DFT results

Mg on In's site next to a vacancy of In in bixbyite In2O3 [Ia-3] (on the In site with 6 O neighbours at a mean 2.18 Å and the In site with 6 O neighbours at a mean 2.19 Å, net spin 3 μB at charge +1 and 2 μB at charge 0) was studied in DD-r2SCAN + one-dimensional multiphonon theory with HSE06 coupling (remark: the same atoms are lower as another defect; the carrier changes its orbital on the way; the host also self-traps holes; from an extrapolated curve; such values missed their lab check badly, and real capture can be far faster), where its direct MPE hole capture cross section at room temperature (initial charge 0) equals 3.1e-15 cm². Y_Si in 4H-carborundum (at the k site of Si, total magnetic moment 0 μ_B for q = +1 and 1 μ_B for q = 0) was studied in r2SCAN + one-dimensional multiphonon theory with HSE06 coupling (remark: the spin is unsure; may be a broken-symmetry spin state; one charge would lose its carrier to a band; such values missed their lab check badly, and real capture can be far faster), where its direct MPE hole capture cross section at room temperature (initial charge 0) equals 1.6e-15 cm². Within DD-r2SCAN + one-dimensional multiphonon theory with HSE06 coupling, N_B in h-boron nitride [P63/mmc] (total spin moment of 0 μB in the 0 charge state and 1 μB in the -1 charge state) (remark: a lower electronic state was found; the same atoms are lower as another defect; one vibration describes it poorly; from an extrapolated curve; such values missed their lab check badly, and real capture can be far faster) is found to have a σ_n(T = 300 K) for direct multiphonon capture of an electron at a defect of charge 0 of 8.3e-20 cm². Ru on Ti's site in rutile TiO2 [P42/mnm] (net spin 3 μB at charge +1 and 2 μB at charge 0, in a metastable form at charge +1) was studied in DD-r2SCAN + one-dimensional multiphonon theory with HSE06 coupling (remark: depends on the cell's size; the host also self-traps holes; other routes probably dominate; such values missed their lab check badly, and real capture can be far faster), where its direct MPE hole capture cross section at room temperature (initial charge 0) equals 2.1e-21 cm². As on N's site next to interstitial N in wurtzite GaN [P63mc] (net spin 1 μB at charge 0 and 0 μB at charge -1) was studied in r2SCAN + one-dimensional multiphonon theory with HSE06 coupling (remark: the pair isn't bound at some charges; from an extrapolated curve; other routes probably dominate; such values missed their lab check badly, and real capture can be far faster), where its direct MPE hole capture cross section at room temperature (initial charge -1) equals 3.9e-24 cm². A W_Hf-H_i pair in monoclinic hafnium(IV) oxide [P21/c] (total magnetic moment 2 μB for q = -1 and 1 μB for q = -2, metastable configuration at q = -1) was studied in HSE06 + one-dimensional multiphonon theory (remark: such values missed their lab check badly, and real capture can be far faster), where its σ_n(T = 300 K) for direct multiphonon capture of an electron at a defect of charge -1 equals 1.7e-18 cm², its σ_n(T = 150 K) for direct multiphonon capture of an electron at a defect of charge -1 equals 2.2e-19 cm², its σ_n(T = 450 K) for direct multiphonon capture of an electron at a defect of charge -1 equals 4.7e-18 cm², its C_n (300 K, direct multiphonon capture, defect charge q = -1 before capture) equals 1.6e-11 cm³/s and its activation energy of the electron capture cross-section near 300 K, charge state -1 equals 0.07 eV. Tc_Si in beta-trisilicon tetranitride (total spin moment of 1 μB in the +2 charge state and 2 μB in the +1 charge state) was studied in DD-r2SCAN + one-dimensional multiphonon theory with HSE06 coupling (remark: depends on where the coupling is taken; such values missed their lab check badly, and real capture can be far faster), where its direct MPE hole capture cross section at room temperature (initial charge +1) equals 7.8e-22 cm². Within HISS + one-dimensional multiphonon theory with HSE06 coupling, a Va_O-Va_O pair in sapphire (aluminum(III) oxide) (total spin moment of 0 μB in the 0 charge state and 1 μB in the -1 charge state) (remark: such values missed their lab check badly, and real capture can be far faster) is found to have a σ_n(T = 300 K) for direct multiphonon capture of an electron at a defect of charge 0 of 3.7e-14 cm². Within DD-r2SCAN + one-dimensional multiphonon theory with HSE06 coupling, vanadium (V, which isn't a vacancy) on Sn's site in rutile SnO2 [P42/mnm] (net spin 1 μB at charge +2 and 0 μB at charge +1) (remark: from an extrapolated curve; such values missed their lab check badly, and real capture can be far faster) is found to have a direct MPE hole capture cross section at room temperature (initial charge +1) of 3.7e-18 cm². A Zr_Si-Zr_Si pair in quartz (silicon(IV) oxide) [P3221] (total spin moment of 1 μB in the +1 charge state and 0 μB in the 0 charge state) was studied in r2SCAN + one-dimensional multiphonon theory with HSE06 coupling (remark: it has rearranged away from the named sites; the pair isn't bound at some charges; from an extrapolated curve; other routes probably dominate; such values missed their lab check badly, and real capture can be far faster), where its direct MPE hole capture cross section at room temperature (initial charge 0) equals 3.2e-23 cm². Within HISS + one-dimensional multiphonon theory with HSE06 coupling, a Ge_Si-Pt_Si pair in diamond cubic elemental silicon (total spin moment of 0 μB in the +2 charge state and 1 μB in the +1 charge state) (remark: the pair isn't bound at some charges; such values missed their lab check badly, and real capture can be far faster) is found to have a direct MPE hole capture cross section at room temperature (initial charge +1) of 4.5e-16 cm².